DFT results

GGA-PBEsol gives MgCd3Te3Se (Pm) a formation energy of -0.53 eV/atom.

r²SCAN gives CdMgSeTe2Zn (C2) a mean distance from Se to its 4 nearest neighbours of 2.570 Å and a mean distance from Te to its 4 nearest neighbours of 2.764 Å.